{"compound": "tetragonal YFe2Si2", "space_group": "I4/mmm", "system": "V_Fe^{×} center, Fe-rich", "method": "r2SCAN", "unrelaxed formation energy [eV]": 1.85, "change of net moment [μB]": -2.9}
{"compound": "monoclinic Y2Mo3Si4", "space_group": "P2_1/c", "system": "V_Y^{×} center, Y-rich", "method": "r2SCAN", "unrelaxed formation energy [eV]": 4.02, "change of net moment [μB]": 0.0}
{"compound": "tetragonal Sr4Bi2O", "space_group": "I4mm", "system": "V_O^{×} center, O-rich", "method": "r2SCAN+rVV10", "unrelaxed formation energy [eV]": 6.73, "change of net moment [μB]": 0.0}
{"compound": "orthorhombic VCoB3", "space_group": "Cmcm", "system": "Vac_V^{×} center, V-rich", "method": "r2SCAN", "unrelaxed formation energy [eV]": 3.01, "change of net moment [μB]": 0.0}
{"compound": "hexagonal Ba(BF4)(PF6)", "space_group": "P-62m", "system": "V_Ba^{×} center, site 2d at 1/3 2/3 0.5, Ba-rich", "method": "r2SCAN", "unrelaxed formation energy [eV]": 16.29, "change of net moment [μB]": 2}
{"compound": "cubic GaAl3N4", "space_group": "P-43m", "system": "V_N^{×} center, N-rich", "method": "r2SCAN", "unrelaxed formation energy [eV]": 5.89, "change of net moment [μB]": 1}
{"compound": "CoCO3", "space_group": "R-3c", "system": "neutral C vacancy, C-rich", "method": "r2SCAN+U", "unrelaxed formation energy [eV]": 9.99, "change of net moment [μB]": 0.0}
{"compound": "hexagonal BaZnGe", "space_group": "P6_3/mmc", "system": "V_Ge^{×} center, Ge-rich", "method": "r2SCAN", "unrelaxed formation energy [eV]": 2.46}
{"compound": "BaIrF6", "space_group": "R-3", "system": "neutral F vacancy, F-rich", "method": "r2SCAN", "unrelaxed formation energy [eV]": 4.40, "change of net moment [μB]": -1}
{"compound": "orthorhombic Fe2B7", "space_group": "Pbam", "system": "V_B^{×} center, site 4h at 0.05 0.87 0.5, B-rich", "method": "r2SCAN", "unrelaxed formation energy [eV]": 1.52, "change of net moment [μB]": 0.3}
{"compound": "TiNiAs", "space_group": "Pnma", "system": "neutral As vacancy, As-rich", "method": "r2SCAN", "unrelaxed formation energy [eV]": 3.63}
{"compound": "wurtzite-stannite Cu2HgGeS4", "space_group": "Pmn2_1", "system": "V_Ge^{×} center, Ge-rich", "method": "r2SCAN", "unrelaxed formation energy [eV]": 3.81, "change of net moment [μB]": 1.9}
{"compound": "černýite (Cu2CdSnS4)", "system": "V_S^{×} center, S-rich", "method": "r2SCAN", "unrelaxed formation energy [eV]": 2.92, "change of net moment [μB]": 0.0}
{"compound": "hexagonal La3CrWO6S3", "space_group": "P6_3/m", "system": "V_O^{×} center, O-rich", "method": "r2SCAN", "unrelaxed formation energy [eV]": 5.60, "change of net moment [μB]": 0.0}
{"compound": "triclinic La4Cu6MnS10", "space_group": "P-1", "system": "V_Cu^{×} center, site 2i at 0.28 0.7 0.15, Cu-rich", "method": "r2SCAN", "unrelaxed formation energy [eV]": 0.57}
{"compound": "trigonal BaB12H12", "space_group": "P31c", "system": "V_B^{×} center, site 6c at 0.21 0.7 0.26, B-rich", "method": "r2SCAN", "unrelaxed formation energy [eV]": 7.11, "change of net moment [μB]": 1}
{"compound": "orthorhombic Y4C5", "space_group": "Pbam", "system": "V_C^{×} center, site 4h at 0.1 0.66 0.5, C-rich", "method": "r2SCAN", "unrelaxed formation energy [eV]": 1.72}
{"compound": "Mg5In2", "space_group": "Ibam", "system": "neutral In vacancy, In-rich", "method": "r2SCAN", "unrelaxed formation energy [eV]": 1.51}
{"compound": "trigonal GaSiO3", "space_group": "P-31m", "system": "V_Ga^{×} center, Ga-rich", "method": "r2SCAN", "unrelaxed formation energy [eV]": 7.96}
{"compound": "Hf3Al3C5", "space_group": "P63/mmc", "system": "neutral Hf vacancy, site 4f at 1/3 2/3 0.59, Hf-rich", "method": "r2SCAN", "unrelaxed formation energy [eV]": 7.98}
{"compound": "hexagonal LaCrGe3", "space_group": "P6_3/mmc", "system": "V_La^{×} center, La-rich", "method": "r2SCAN", "unrelaxed formation energy [eV]": 3.51, "change of net moment [μB]": 0.1}
{"compound": "orthorhombic Pt3Si", "system": "V_Si^{×} center, Si-rich", "method": "r2SCAN", "unrelaxed formation energy [eV]": 2.82, "change of net moment [μB]": 0.0}
{"compound": "cubic SrMn7O12", "space_group": "Im-3", "system": "V_O^{×} center, O-rich", "method": "r2SCAN+U", "unrelaxed formation energy [eV]": 3.89, "change of net moment [μB]": 2}
{"compound": "cubic Zn2Ge3O8", "space_group": "P4_332", "system": "V_O^{×} center, site 24e at 0.1 0.14 0.4, O-rich", "method": "r2SCAN", "unrelaxed formation energy [eV]": 5.16, "change of net moment [μB]": 0.0}
{"compound": "body-centered cubic Nb", "system": "V_Nb^{×} center, Nb-rich", "method": "r2SCAN", "unrelaxed formation energy [eV]": 3.27, "change of net moment [μB]": 0.0}
{"compound": "Li2ZnBr4", "space_group": "Pnma", "system": "neutral Li vacancy, site 4c at 0.23 0.25 0.5, Li-rich", "method": "r2SCAN", "unrelaxed formation energy [eV]": 4.65}
{"compound": "tetragonal ScRhIrSi2", "space_group": "I-4m2", "system": "V_Si^{×} center, Si-rich", "method": "r2SCAN", "unrelaxed formation energy [eV]": 3.60, "change of net moment [μB]": 0.0}
{"compound": "BiGaTeO6", "space_group": "P312", "system": "neutral Bi vacancy, Bi-rich", "method": "r2SCAN", "unrelaxed formation energy [eV]": 9.06}
{"compound": "tetragonal In2TeSe2", "space_group": "I4_1md", "system": "V_In^{×} center, In-rich", "method": "r2SCAN+rVV10", "unrelaxed formation energy [eV]": 4.67, "change of net moment [μB]": 1}
{"compound": "orthorhombic KLi2As", "space_group": "Pmmn", "system": "V_K^{×} center, K-rich", "method": "r2SCAN", "unrelaxed formation energy [eV]": 2.00}
{"compound": "hexagonal TaMnGe", "space_group": "P-62m", "system": "V_Ta^{×} center, Ta-rich", "method": "r2SCAN", "unrelaxed formation energy [eV]": 2.26, "change of net moment [μB]": -0.1}
{"compound": "chalcopyrite Ga2AsP", "system": "V_As^{×} center, As-rich", "method": "r2SCAN", "unrelaxed formation energy [eV]": 4.21, "change of net moment [μB]": 1}